First-principles data

DFT-r2SCAN predicts that a neutral W_Mn center in monoclinic Ca₂MnWO₆ (space group P2₁/c) (40-atom supercell) (remark: not the ground state) has a theoretical occupied-unoccupied gap of 0.000 eV. DFT-r2SCAN gives Al substituting for Ge (site 7 of 7) in Ge<sub>7</sub>Si (space group Pm, No. 6) (substitution level 1/28) a theoretical occupied-unoccupied gap of 0.000 eV. DFT-PBEsol gives Zn substituting for Cd in chalcopyrite CdGeAs2 (space group I-42d) (1 in 10) a theoretical occupied-unoccupied gap of 0.000 eV. optB88-vdW predicts that TiPtSi (space group Pnma) has a theoretical occupied-unoccupied gap of 0.000 eV. optPBE-vdW predicts that KNaRu<sub>2</sub>O<sub>6</sub> (space group C2/c, No. 15) (remark: not the ground state) has a theoretical occupied-unoccupied gap of 0.260 eV. mBEEF gives a neutral Y vacancy defect (site 1 of 2) in Y<sub>2</sub>InAlN<sub>4</sub> (space group Pm, No. 6) (periodic cell with 32 atoms) a theoretical occupied-unoccupied gap of 0.392 eV. DFT-HSE06 gives Fe substituting for In (site 1 of 3) in In<sub>3</sub>BAs<sub>2</sub>Sb<sub>2</sub> (space group P1, No. 1) (substitution level 1/12) (remark: doubtful: the moment doesn't fit the electron count, so bands are partly filled on this k-mesh) a theoretical occupied-unoccupied gap of 0.000 eV, a total spin moment per cell of 4 μ_B and a maximum spin magnetic moment on a single atom of 3.429 μ_B. DFT-PBEsol predicts that Fe substituting for Mn in NaMnO<sub>4</sub> (space group P2<sub>1</sub>/c, No. 14) (substitution level 1/4) has a theoretical occupied-unoccupied gap of 0.000 eV. DFT-HSE06 predicts that Cu substituting for Hf in cubic Hf<sub>3</sub>N<sub>4</sub> (space group I-43d, No. 220) (substitution level 1/12) (remark: doubtful: a missing or small moment may come from starting with too little spin, or none) has a theoretical occupied-unoccupied gap of 0.000 eV. DFT-HSE06 gives WGa4 (space group Im-3m) a theoretical occupied-unoccupied gap of 0.066 eV. DFT-HSE06 gives In substituting for Si (next to 1 Ge and 3 Si) in Si<sub>2</sub>GeSn (space group P2/m, No. 10) (substitution level 1/16) (remark: doubtful: the cell isn't fully relaxed) a theoretical occupied-unoccupied gap of 0.000 eV. DFT (LDA) predicts that Si substituting for Sn in kesterite Cu<sub>2</sub>ZnSnS<sub>4</sub> (substitution level 1/5) has a theoretical occupied-unoccupied gap of 0.269 eV. mBJ gives Li<sub>2</sub>MnF<sub>5</sub> (space group C2/c, No. 15) a theoretical occupied-unoccupied gap of 3.376 eV. DD-r2SCANH predicts that Cl substituting for S (site 3 of 3) in MgLa<sub>3</sub>AlS<sub>7</sub> (space group P6<sub>3</sub>, No. 173) (substitution level 1/14) has a theoretical occupied-unoccupied gap of 0.000 eV. DFT-HSE06 gives Li<sub>2</sub>PbF<sub>6</sub> (space group R3, No. 146) a theoretical occupied-unoccupied gap of 5.505 eV. HSE12 gives Ba<sub>3</sub>VO<sub>5</sub> (space group I4/mcm, No. 140) a theoretical occupied-unoccupied gap of 3.064 eV and a maximum spin magnetic moment on a single atom of 0.921 μ_B. DFT-PBEsol gives Ge substituting for Ga (next to 1 P and 3 Sb) in Ga<sub>8</sub>P<sub>3</sub>As<sub>2</sub>Sb<sub>3</sub> (space group P3m1, No. 156) (substitution level 1/24) a theoretical occupied-unoccupied gap of 0.000 eV. r2SCAN+rVV10 gives Na substituting for Ge in Cu<sub>2</sub>ZnGeTe<sub>4</sub> (space group I-4, No. 82) (substitution level 1/4) a theoretical occupied-unoccupied gap of 0.000 eV. MS2 gives a neutral Te vacancy defect (site 2 of 2) in Ge<sub>6</sub>SSe<sub>3</sub>Te<sub>2</sub> (space group P3m1, No. 156) (periodic cell with 36 atoms) a theoretical occupied-unoccupied gap of 0.000 eV. DFT-HSE06 predicts that Mo substituting for Sn in ZrSnS<sub>4</sub> (space group Pmn2<sub>1</sub>, No. 31) (substitution level 1/4) (remark: doubtful: the run may have ended in a false, metastable or unconverged electronic or spin state) has a theoretical occupied-unoccupied gap of 0.000 eV, a total spin moment per cell of 0.500 μ_B and a maximum spin magnetic moment on a single atom of 0.594 μ_B. DFT (LDA) gives Ta<sub>3</sub>Nb<sub>3</sub>AsP<sub>5</sub> (space group Cm, No. 8) a theoretical occupied-unoccupied gap of 0.000 eV. DFT-HSE06 predicts that Ge substituting for Ga (site 1 of 8) in Ga<sub>8</sub>P<sub>2</sub>As<sub>3</sub>Sb<sub>3</sub> (space group Pm, No. 6) (substitution level 1/16) has a theoretical occupied-unoccupied gap of 0.000 eV. DFT-PBEsol gives a neutral P interstitial in In<sub>2</sub>Ga<sub>2</sub>PSb<sub>3</sub> (space group P3m1, No. 156) (periodic cell with 32 atoms) a theoretical occupied-unoccupied gap of 0.000 eV. DSH predicts that Se substituting for P in Mg<sub>2</sub>PN<sub>3</sub> (space group Cmc2<sub>1</sub>, No. 36) (substitution level 1/6) has a theoretical occupied-unoccupied gap of 3.034 eV, a total spin moment per cell of 1 μ_B and a maximum spin magnetic moment on a single atom of 0.420 μ_B.